Simulation summary

compound  space group  system  method  remark  result  measured
orthorhombic LaCo2GeN (111) surface  No. 63  -  DFT-r2SCAN  -  E_surf 1.43 J/m^2  -
tetragonal NbMo2O6  No. 136  -  DFT-HSE06  -  theoretical E_g 0.67 eV  -
δ′-SrSiO3  -  -  DFT-r2SCAN  -  net magnetic moment μ 0.00 Bohr magnetons per atom  -
alpha-Li3N  -  -  the RPA on formation and cohesion (on r2SCAN's orbitals)  -  cohesive energy E_coh from ACFDT-RPA 2.71 eV atom⁻¹; formation energy E_f at the RPA level -0.45 eV atom⁻¹  formation enthalpy = -0.428 eV/atom (298 K)
orthorhombic MnNiGe  Pnma  -  DFT-r2SCAN  -  calculated density 7.81 g/cm³; decomposition energy ΔE_d (compound minus competing phases) 13 meV/atom; atomization energy per atom 4.23 eV atom⁻¹; DOS at the Fermi level 0.45 per eV per atom  -
half-Heusler VRuSb  -  -  the RPA on a second structure type (on r2SCAN's orbitals)  -  RPA relative energy of the ZrBeSi-type structure 495 meV/atom; absolute value of ΔE_RPA relative to the ZrBeSi structure type 495 meV/atom  -
monoclinic Na2BaCuV2O8  No. 15  -  DFT-r2SCAN  -  calculated density 4.24 g/cm³; decomposition energy ΔE_d (compound minus competing phases) 1 meV/atom; atomization energy per atom 5.30 eV atom⁻¹  -
orthorhombic OsSi2  No. 64  -  DFT-r2SCAN  -  formation enthalpy -0.48 eV atom⁻¹  formation enthalpy = -114.7 kJ/mol
monoclinic Ba3Ca2Si2N6  No. 15  -  the RPA on formation and cohesion (on r2SCAN's orbitals)  -  formation energy E_f at the RPA level -1.14 eV atom⁻¹; cohesive energy E_coh from ACFDT-RPA 4.68 eV atom⁻¹  -
Ba2AgGa7  P-4m2  no spin  DFT-r2SCAN  -  mean atomic volume 22.6 Å³/atom  -
trigonal K2SnAs2Se6  No. 147  -  DFT-HSE06  -  theoretical minimum direct band gap 1.65 eV  -
cubic Mg3MnS4  No. 215  -  DFT-HSE06  -  formation enthalpy -1.47 eV atom⁻¹  -
tetragonal Nb7V  No. 139  -  DFT-r2SCAN  -  bulk modulus 161 GPa  -
triclinic Ca2ZrTiGe2O10  No. 2  -  DFT-r2SCAN  -  bulk modulus 118 GPa  -
BaSeF  Cmce  -  r2SCAN+rVV10  -  net magnetic moment μ 0.00 Bohr magnetons per atom  -
rhombohedral TiMoC2 (10-14) surface  No. 166  -  DFT-r2SCAN  -  work function Φ 3.88 eV  -
tetragonal SmCoAsO  No. 129  -  DFT-HSE06  4f levels left out  theoretical E_g 0.00 eV  -
triclinic GeV2O6  No. 2  -  r2SCAN+U  -  theoretical minimum direct band gap 0.89 eV  -
half-Heusler NbCoSb  -  -  DFT-r2SCAN  -  largest atom-resolved magnetic moment 0.62 Bohr magnetons; magnetic polarization J 0.22 T; magnitude of the spin polarisation P at the Fermi energy 92 %; lowest energy among non-FM spin configurations, referenced to FM 21 meV per magnetic atom  -
VPt8  I4/mmm  -  DFT-r2SCAN  -  calculated density 19.85 g/cm³; decomposition energy ΔE_d (compound minus competing phases) -31 meV/atom; atomization energy per atom 5.86 eV atom⁻¹; DOS at the Fermi level 1.05 per eV per atom  -
orthorhombic Ta3SiC  No. 62  -  DFT-r2SCAN  -  mean atomic volume 14.3 Å³/atom  -
tetragonal Mg2Rh5GeB2 (310) surface  No. 127  -  DFT-r2SCAN  -  E_surf 2.06 J/m^2  -
LaCoAl4  Cmcm  -  DFT-r2SCAN  -  formation enthalpy -0.45 eV atom⁻¹  -
hexagonal Ca5Rh19P12  No. 189  -  DFT-r2SCAN  -  bulk modulus 185 GPa  -